DFT results

Compound & Symmetry & Case & Functional & Remark & Result \\
\hline
amorphous multicomponent oxide with In, Ga and Zn cations in a mole ratio of 1:3:6 & - & O atom (bonded to 1 Ga and 2 Zn; 2.94 Å from the defect) at interstitial H (charge +1; as a hydroxyl; nearest metals Zn at 2.4 Å, Zn at 2.4 Å, Zn at 2.5 Å, Ga at 2.6 Å and Zn at 2.6 Å) & r2SCAN & such values missed their lab check; a learned potential made the glass; the sign means little, as η is near 1 & quadrupole coupling C_Q of ¹⁷O 4.73 MHz; field-gradient asymmetry η 0.94 \\
amorphous InZnO_x (In/Zn = 1/1) & - & In atom (bonded to 4 O; to 6 O without the defect; 1.88 Å from the defect) at an O vacancy with one H 2.2 Å away (charge -1; as H on metal; the missing O was bonded to 2 In and 1 Zn; the metals nearest to the vacant site are Zn at 1.7 Å, In at 1.7 Å, In at 1.9 Å, Zn at 3.1 Å and Zn at 3.5 Å) & LAK on r2SCAN geometries & such values missed their lab check, which had only other elements; a learned potential made the glass; it may ionize in a larger cell; metals trap two of the electrons, and in HSE06 such forms are almost never as stable as charge +1 & quadrupole coupling C_Q of ¹¹⁵In 243 MHz \\
clean CoSi$_{2}$(111) surface with Si–Co–Si trilayer termination & - & O atom (bonded to 2 Si and Co of the surface) of reacted RuO4 (split into O3Ru (on Co and Si) and O (on Co and Si)), surface coverage 0.91 nm⁻² & PBEsol ΔSCF on r2SCAN+rVV10 geometries & its lab check passed, but had no case like this; other products may be lower & core-level O 1s binding energy (from the Fermi level, calibrated to one measured line) 530.81 eV \\
CH$_{3}$OH* → CH$_{2}$OH* + H* on EtCp-precovered Mo(110) (2.3 EtCp/nm²) & - & lateral cell area: 1.75 nm² & r2SCAN+rVV10//rev-vdW-DF2 & the same calculation in rev-vdW-DF2 missed its lab check on clean surfaces' barriers; it binds differently on the clean surface; the clean surface's cell may differ in width & energy of the transition state less that on the clean surface, both relative to the gas 0.49 eV \\
gas-to-solid reaction forming one W(s) from WBr₅(g) and 5/2 HCOOH(g), with 5/2 CO₂(g) and 5 HBr(g) as by-products & - & - & ωB97M-V with measured sublimation enthalpies & this method missed its lab check & reaction enthalpy at 298 K -0.39 eV \\
Ru (ruthenium) & P6$_{3}$/mmc, No. 194 & defect pair of interstitial nitrogen and off-center fluorine substituting for ruthenium, 96-site supercell, pair separation 4.24 Å, 1 common host neighbor, F coordinated by 5 Ru and N by 5 Ru & r2SCAN & not checked against measurements; may include binding to the vacancy beside F; the interaction reaches far, so further shells and periodic images may matter & binding energy (positive if they attract) 0.332 eV \\
formation of [Hf(C$_{6}$H$_{6}$NO$_{6}$)(OH)(H$_{2}$O)$_{3}$] from [Hf(OH)$_{4}$(H$_{2}$O)$_{2}$] and C$_{6}$H$_{9}$NO$_{6}$ in aqueous solution with release of 2 H$_{2}$O & - & ligand, in any protonation state: nitrilotriacetate & PBE0-D3(BJ)/SMD//B3LYP-D4 with no outer waters & not checked against measurements, and ωB97M-V/SMD's mean absolute error on binding constants is 9.3 log units & log10 of the equilibrium constant at 25 °C 20.4 \\
amorphous multicomponent oxide with In, Ga and Zn cations in a mole ratio of 1:3:2 & - & Zn atom (bonded to 5 O at 1.96 to 2.24 Å), defect-free quenched configuration #6 & r2SCAN with semicore states & such values missed their lab check; a learned potential made the glass & quadrupole coupling C_Q of ⁶⁷Zn -19.3 MHz \\
an extra Co atom in amorphous TeO2 & - & Fermi level at mid-gap & PBEsol on r2SCAN geometries & not checked against measurements; a learned potential made the glass & most stable charge state 2 e \\
wurtzite ZnO with Li on 8.33% of the cation sites and Y on 8.33% of the cation sites & - & stress-free, one quasi-random Zn40Li4Y4O48 cell, single domain & LDA & the same calculation in r2SCAN+rVV10 missed its lab check & piezoelectric constant d33 21.0 pm/V; piezoelectric constant d31 -9.8 pm/V; piezoelectric constant d15 -16.8 pm/V; piezoelectric constant d33,f of a clamped film (along c) 9.27 pm/V \\
clean (111) surface of Cu$_{2}$O & - & surface Cu atom (bonded to O, and to N of the adsorbate; 0.4 Å below the adsorbate-free surface's top heavy atom) beside reacted SiH2(NEt2)2 (split into C8H21N2Si (on Cu and O) and H (on Cu)), surface coverage 0.81 nm⁻² & r2SCAN ΔSCF on r2SCAN+rVV10 geometries & its lab check passed, but had no case like this; another termination may be more stable; the surface is metastable, as it has a lower form; includes a rearrangement of the slab; other products may be lower; less sure for a transition metal in a compound & core-level Cu 2p3/2 binding-energy shift (relative to the substrate's own line) 0.66 eV; initial-state part of the Cu 2p3/2 shift (relative to the substrate's own line) -0.02 eV; final-state (screening) part of the Cu 2p3/2 shift (relative to the substrate's own line) 0.68 eV \\
amorphous InZnO_x (In/Zn = 1/2) & - & O atom (bonded to 1 In and 3 Zn; 3.33 Å from the defect) at interstitial H (charge -1; as H on metal; nearest metals In at 1.9 Å, In at 2.0 Å, Zn at 2.8 Å, In at 2.9 Å and Zn at 3.1 Å) & r2SCAN & such values missed their lab check; a learned potential made the glass; usually not the lowest form at this charge; the sign means little, as η is near 1 & quadrupole coupling C_Q of ¹⁷O 2.18 MHz; field-gradient asymmetry η 0.98 \\
bromine-passivated silicon (001) surface with 2×1 periodicity & - & neutral Sb atom on Si's site, lateral cell area of 2.36 nm² & HSE06-D3(BJ)//r2SCAN+rVV10 & r2SCAN+rVV10 missed its lab check; its electronic state is in doubt & segregation energy from the ninth atomic layer to the sixth atomic layer (negative if favourable) 0.00 eV; segregation energy from the ninth atomic layer to the top atomic layer, with that site's Br gone to the gas as ½ Br2 (negative if favourable) 0.08 eV \\
clean m-HfO$_{2}$(001) & - & surface O atom (bonded to 2 Hf, and to C of the adsorbate; 0.2 Å below the adsorbate-free surface's top heavy atom) beside intact adsorbed CO2, surface coverage 0.95 nm⁻² & HSE06 ΔSCF on r2SCAN+rVV10 geometries & its lab check passed, but had no case like this; the surface is metastable, as it has a lower form & core-level O 1s binding energy (from the vacuum level of the adsorbate-free surface, calibrated to one measured line) 538.13 eV; core-level O 1s binding-energy shift (relative to the substrate's own line) 2.09 eV \\
baddeleyite (zirconia) & - & silicon–titanium complex ($\mathrm{Si_{Zr}}$–$\mathrm{Ti_{Zr}}$), charge -1, spin 1/2, about C1 symmetry, nucleus: O with 1 Ti at 2.12 Å and 3 Zr at 2.14 to 2.26 Å, 2.12 Å from the atom with the most spin & r2SCAN on HSE06 geometries & - & quadrupole coupling eQVzz/h of ¹⁷O -0.79 MHz; net spin on the atom (in its Voronoi cell) 0.016 electrons \\
aluminum on the indium site with added fluorine near the interface of a-HfO$_{2}$ on a-In$_{2}$O$_{3}$ & - & 0.3 angstroms inside the In$_{2}$O$_{3}$ (amorphous) from interface 1 & HSE06 & one site in one model; the passivant doesn't stay bonded at the defect; not checked against measurements & passivation reaction energy (negative if exothermic) exchanging atoms with F2 molecules (Fermi level at mid-gap of amorphous In2O3) -1.11 eV; passivation reaction energy (negative if exothermic) from HF, releasing 1/2 H2 (Fermi level at mid-gap of amorphous In2O3) 1.80 eV \\